First-principles data

We ran r²SCAN on ScInZnSe3 (space group Cmcm) (+1% biaxial strain in the (010) plane) and found that its average high-frequency dielectric constant is 8.713 and its directionally averaged long-wavelength refractive index is 2.952.